{"formula": "BeGeSb2", "sg": "I-42d", "xc": "PET-OMAD-S (machine-learned potential)", "formation energy [eV per atom]": 0.06}
{"formula": "Cu4SnSb10", "sg": "R3m", "xc": "DFT-r2SCAN", "formation energy [eV per atom]": 0.16}
{"formula": "ordered TiSe₁.₇₅S₀.₂₅", "sg": "Cm, No. 8", "xc": "r2SCAN+rVV10", "formation energy [eV per atom]": -1.34}
{"formula": "GeGa2O4", "sg": "Ama2", "xc": "DFT (LDA)", "remark": "doubtful: it includes the strain energy of another functional's geometry", "formation energy [eV per atom]": -1.79}
{"formula": "MgCd2Zn2Se5", "sg": "R3m", "xc": "DFT-PBEsol", "formation energy [eV per atom]": -0.72}
{"formula": "Zn₂Al₂Se₅", "sg": "P3̄m1, No. 164", "xc": "rVV10", "formation energy [eV per atom]": -0.65}
{"formula": "Ti₅Pd", "sg": "P4/mmm, No. 123", "xc": "vdW-DF-cx", "remark": "doubtful: it includes the strain energy of another functional's geometry", "formation energy [eV per atom]": -0.19}
{"formula": "TaMo5Ir2", "sg": "P-4m2", "xc": "rVV10", "remark": "doubtful: it includes the strain energy of another functional's geometry", "formation energy [eV per atom]": -0.14}
{"formula": "InGaAl₂P₂Sb₂", "sg": "P2, No. 3", "xc": "DFT-HSE06", "formation energy [eV per atom]": -0.34}
{"formula": "CdInPTe", "sg": "R3m, No. 160", "xc": "PET-OMat-S (machine-learned potential)", "formation energy [eV per atom]": -0.28}
{"formula": "Re₃SnS₆Se₂", "sg": "P3m1, No. 156", "xc": "r2SCAN+D3(BJ)-ATM+SOC", "remark": "doubtful: it includes the strain energy of another functional's geometry", "formation energy [eV per atom]": -0.27}
{"formula": "LiFeBr₄", "sg": "I4̄, No. 82", "xc": "DFT-r2SCAN", "formation energy [eV per atom]": -1.18}
{"formula": "WNi", "sg": "P4/mmm", "xc": "OFR2", "formation energy [eV per atom]": 0.07}
{"formula": "CaNiSi3", "sg": "I4mm", "xc": "DFT-HSE06", "remark": "doubtful: it includes the strain energy of another functional's geometry", "formation energy [eV per atom]": -0.47}
{"formula": "Ba₂SrIn₂O₆", "sg": "C2/m, No. 12", "xc": "DFT-r2SCAN", "formation energy [eV per atom]": -2.21}
{"formula": "BeCdGe₂As₄", "sg": "I4̄, No. 82", "xc": "SevenNet-0 (machine-learned potential)", "formation energy [eV per atom]": -0.13}
{"formula": "ordered In₀.₂Al₀.₈N", "sg": "R3m, No. 160", "xc": "DFT-PBEsol", "formation energy [eV per atom]": -1.09}
{"formula": "TiMoSi₂", "sg": "Immm, No. 71", "xc": "DFT-r2SCAN", "formation energy [eV per atom]": -0.34}
{"formula": "SrAl₂GaSi", "sg": "I4mm, No. 107", "xc": "DFT-HSE06", "formation energy [eV per atom]": -0.31}
{"formula": "NaMgTlF₄", "sg": "I4mm, No. 107", "xc": "mBEEF", "formation energy [eV per atom]": -2.97}
{"formula": "TiAgF₆", "sg": "P1̄, No. 2", "xc": "SevenNet-l3i5 (machine-learned potential)", "formation energy [eV per atom]": -2.57}
{"formula": "Na₂GeMoN₄", "sg": "I4̄, No. 82", "xc": "RPA@r2SCAN", "formation energy [eV per atom]": -0.30}
{"formula": "PbInFeF6", "sg": "P3m1", "xc": "r2SCAN+rVV10", "formation energy [eV per atom]": -2.42}
{"formula": "Ca₂Sn₄SeS₅", "sg": "Cmmm, No. 65", "xc": "rev-vdW-DF2", "formation energy [eV per atom]": -1.13}
{"formula": "In₂AlP₂As", "sg": "P3m1, No. 156", "xc": "r2SCAN+D3(BJ)", "remark": "doubtful: it includes the strain energy of another functional's geometry", "formation energy [eV per atom]": -0.46}
{"formula": "InGaAsSb", "sg": "P2₁/m, No. 11", "xc": "DFT-PBEsol", "formation energy [eV per atom]": 0.02}
{"formula": "TaAgPd", "sg": "Ama2, No. 40", "xc": "DFT-HSE06", "formation energy [eV per atom]": -0.07}
{"formula": "CoNiZnGe", "sg": "I4̄m2, No. 119", "xc": "DFT-HSE06", "formation energy [eV per atom]": -0.04}
{"formula": "Au₃PS₄", "sg": "P4̄3m, No. 215", "xc": "r2SCAN-L", "formation energy [eV per atom]": 0.05}
{"formula": "Sc₂InYN₄", "sg": "Cmmm, No. 65", "xc": "DFT-PBEsol", "formation energy [eV per atom]": -1.41}
{"formula": "LaCu₄In₂", "sg": "I4/mmm, No. 139", "xc": "DFT-r2SCAN", "formation energy [eV per atom]": -0.21}
{"formula": "Ti₂WSi₆", "sg": "C222, No. 21", "xc": "DFT-HSE06", "remark": "doubtful: it includes the strain energy of another functional's geometry", "formation energy [eV per atom]": -0.52}